First-principles data

We ran HSE06 on Mg₂Zr₅O₁₂ (P1̄) and found that its electronic dielectric constant is 4.11, its optical index n is 2.03, its birefringence Δn is 0.054, its R (below Eg) is 0.115 and its electronic contribution to the polarizability is 27.0 Å³ per formula unit.

When BaYInO₄ (P2₁/c) is calculated with r²SCAN, the electronic dielectric constant is 4.07, the ε_ion is 13.1, the optical index n is 2.02, the birefringence Δn is 0.023, the R (below Eg) is 0.114 and the electronic contribution to the polarizability is 13.0 Å³ per formula unit.

When Sr2PbO4 (Pbam) is calculated with HSE06, the electronic dielectric constant is 3.99, the optical index n is 2.00, the birefringence Δn is 0.125, the R (below Eg) is 0.111 and the electronic contribution to the polarizability is 13.1 Å³ per formula unit.

We ran r2SCAN and r2SCAN+rVV10 on KSe₃ (C2) and found that its electronic dielectric constant is 7.50, its ε_ion is 4.87, its optical index n is 2.74, its birefringence Δn is 1.013, its R (below Eg) is 0.216 and its electronic contribution to the polarizability is 19.9 Å³ per formula unit.

When CuFeV₄O₁₂ (C2) is calculated with HSE06, the electronic dielectric constant is 5.37, the optical index n is 2.32, the birefringence Δn is 0.152, the R (below Eg) is 0.158 and the electronic contribution to the polarizability is 33.8 Å³ per formula unit.

We ran r²SCAN on ZrAsO₄ (Cm) and found that its electronic dielectric constant is 3.69, its ε_ion is 7.92, its optical index n is 1.92, its birefringence Δn is 0.160, its R (below Eg) is 0.099 and its electronic contribution to the polarizability is 10.1 Å³ per formula unit.

When CoSnF6 (R-3) is calculated with PBEsol+U, the electronic dielectric constant is 2.45, the ε_ion is 3.22, the optical index n is 1.57, the birefringence Δn is 0.013, the R (below Eg) is 0.049 and the electronic contribution to the polarizability is 8.55 Å³ per formula unit.

We ran PBEsol+U on AgRh2F12 (P-1) and found that its electronic dielectric constant is 4.44, its ε_ion is 1.51, its optical index n is 2.11, its birefringence Δn is 0.700, its R (below Eg) is 0.127 and its electronic contribution to the polarizability is 29.3 Å³ per formula unit.

Experimentally, P2O5 (Fdd2) has a refractive index of 1.589 (O-form, orthorhombic, at 589 nm, greatest principal value) and a size of the birefringence of 0.044 (orthorhombic (metastable)). When P2O5 (Fdd2) is calculated with HSE06, the electronic dielectric constant is 2.39, the optical index n is 1.55, the birefringence Δn is 0.043, the R (below Eg) is 0.046 and the electronic contribution to the polarizability is 6.71 Å³ per formula unit.

When Sr₂BiInS₅ (Cmc2₁) is calculated with HSE06, the electronic dielectric constant is 6.34, the optical index n is 2.52, the birefringence Δn is 0.195, the R (below Eg) is 0.186 and the electronic contribution to the polarizability is 34.3 Å³ per formula unit.

When Ba₃(PSe₄)(PO₄) (P1̄) is calculated with HSE06, the electronic dielectric constant is 4.23, the optical index n is 2.06, the birefringence Δn is 0.106, the R (below Eg) is 0.120 and the electronic contribution to the polarizability is 37.2 Å³ per formula unit.

When Ca₂CuScO₃Se (P4/nmm) is calculated with r²SCAN (remark: has imaginary modes), the electronic dielectric constant is 5.22, the optical index n is 2.28, the birefringence Δn is 0.113, the R (below Eg) is 0.153, the electronic contribution to the polarizability is 16.8 Å³ per formula unit and the ωLO,max is 775 1/cm.

We ran r²SCAN on K(IF₅)₂(HF₂) (I4/mcm) (remark: has imaginary modes) and found that its electronic dielectric constant is 2.12, its optical index n is 1.46, its birefringence Δn is 0.043, its R (below Eg) is 0.035, its electronic contribution to the polarizability is 16.6 Å³ per formula unit and its ωLO,max is 1414 1/cm.

We ran r2SCAN+U and HSE06 on TiVMoO6 (P42nm) (remark: has imaginary modes) and found that its electronic dielectric constant is 6.86, its optical index n is 2.62, its birefringence Δn is 0.029, its R (below Eg) is 0.200, its electronic contribution to the polarizability is 15.2 Å³ per formula unit and its ωLO,max is 860 1/cm.

We ran r²SCAN on La₂O₂Se (P3̄m1) and found that its electronic dielectric constant is 5.16, its ε_ion is 10.9, its optical index n is 2.27, its birefringence Δn is 0.032, its R (below Eg) is 0.151 and its electronic contribution to the polarizability is 14.4 Å³ per formula unit.

When PbCl2-type BaBrCl (Pnma) is calculated with r2SCAN and r2SCAN+rVV10, the electronic dielectric constant is 3.19, the ε_ion is 7.15, the optical index n is 1.79, the birefringence Δn is 0.008, the R (below Eg) is 0.080 and the electronic contribution to the polarizability is 9.77 Å³ per formula unit.

Measurements on MnS2 (Pa-3) find an electronic permittivity of 6.139 (hauerite, pyrite type, infrared spectrum) and a refractive index of 2.69 (hauerite, single crystal, at 671 nm, lithium light). We ran HSE06 on hauerite (MnS₂) (Pa3̄) and found that its electronic dielectric constant is 6.67, its optical index n is 2.58, its birefringence Δn is 0.000, its R (below Eg) is 0.195 and its electronic contribution to the polarizability is 8.67 Å³ per formula unit.

We ran HSE06 on Y₂CuFeO₆ (P2₁/c) and found that its electronic dielectric constant is 7.55, its optical index n is 2.75, its birefringence Δn is 0.176, its R (below Eg) is 0.218 and its electronic contribution to the polarizability is 18.0 Å³ per formula unit.

When NdSbO₄ (P2₁/c) is calculated with HSE06, the electronic dielectric constant is 3.93, the optical index n is 1.98, the birefringence Δn is 0.056, the R (below Eg) is 0.109 and the electronic contribution to the polarizability is 9.44 Å³ per formula unit.

When InAlSb₂ (R3m) is calculated with r2SCAN and r2SCAN+rVV10, the electronic dielectric constant is 12.0, the ε_ion is 1.67, the optical index n is 3.47, the birefringence Δn is 0.012, the R (below Eg) is 0.305 and the electronic contribution to the polarizability is 23.9 Å³ per formula unit.

We ran r2SCAN and PBEsol+U on LaCu₇O₁₂ (Im3̄) and found that its electronic dielectric constant is 44.7, its ε_ion is 6.52, its optical index n is 6.68, its birefringence Δn is 0.000, its R (below Eg) is 0.547 and its electronic contribution to the polarizability is 43.3 Å³ per formula unit.

When C₁₂H₁₂Na₂O₁₄Rb₂ (P1̄) is calculated with r2SCAN and r2SCAN+rVV10 (remark: has imaginary modes), the electronic dielectric constant is 2.35, the optical index n is 1.53, the birefringence Δn is 0.068, the R (below Eg) is 0.044, the electronic contribution to the polarizability is 33.1 Å³ per formula unit and the ωLO,max is 3540 1/cm.

When GeS2 (amorphous) is measured, the refractive index is 2.2 (at 589 nm). We ran r2SCAN and r2SCAN+rVV10 on δ-GeS₂ and found that its electronic dielectric constant is 5.05, its ε_ion is 1.50, its optical index n is 2.25, its birefringence Δn is 0.026, its R (below Eg) is 0.148 and its electronic contribution to the polarizability is 9.85 Å³ per formula unit.

When CdUO4 (Cmmm) is calculated with HSE06, the electronic dielectric constant is 4.37, the optical index n is 2.09, the birefringence Δn is 0.379, the R (below Eg) is 0.124 and the electronic contribution to the polarizability is 10.8 Å³ per formula unit.

When Lu₂TiO₅ (Pnma) is calculated with HSE06, the electronic dielectric constant is 4.31, the optical index n is 2.08, the birefringence Δn is 0.111, the R (below Eg) is 0.122 and the electronic contribution to the polarizability is 12.3 Å³ per formula unit.

When LiBiO₂ (Ibam) is calculated with HSE06, the electronic dielectric constant is 4.75, the optical index n is 2.18, the birefringence Δn is 0.349, the R (below Eg) is 0.138 and the electronic contribution to the polarizability is 7.43 Å³ per formula unit.

We ran r2SCAN+U and HSE06 on Sr₃CoRuO₆ (C2/c) and found that its electronic dielectric constant is 4.32, its ε_ion is 8.50, its optical index n is 2.08, its birefringence Δn is 0.189, its R (below Eg) is 0.123 and its electronic contribution to the polarizability is 18.7 Å³ per formula unit.

We ran HSE06 on LaBi2O4I (P4/mmm) and found that its electronic dielectric constant is 5.74, its optical index n is 2.40, its birefringence Δn is 0.229, its R (below Eg) is 0.169 and its electronic contribution to the polarizability is 23.0 Å³ per formula unit.

We ran r²SCAN on Li2Ti3O7 (P21/m) and found that its electronic dielectric constant is 4.56, its ε_ion is 17.3, its optical index n is 2.14, its birefringence Δn is 0.264, its R (below Eg) is 0.131 and its electronic contribution to the polarizability is 16.9 Å³ per formula unit.

When VO (Pmmn) is calculated with HSE06, the electronic dielectric constant is 5.51, the optical index n is 2.35, the birefringence Δn is 0.112, the R (below Eg) is 0.162 and the electronic contribution to the polarizability is 2.87 Å³ per formula unit.

When HfP₂S₆ (Fdd2) is calculated with HSE06, the electronic dielectric constant is 4.54, the optical index n is 2.13, the birefringence Δn is 0.346, the R (below Eg) is 0.131 and the electronic contribution to the polarizability is 30.4 Å³ per formula unit.

In experiments on MnGeO3 (orthopyroxene (enstatite type), Pbca), the refractive index is 1.833 (single crystal, at 589 nm, middle principal value). When ilmenite-type MnGeO₃ (R3̄) is calculated with HSE06, the electronic dielectric constant is 3.87, the optical index n is 1.97, the birefringence Δn is 0.036, the R (below Eg) is 0.106 and the electronic contribution to the polarizability is 6.11 Å³ per formula unit.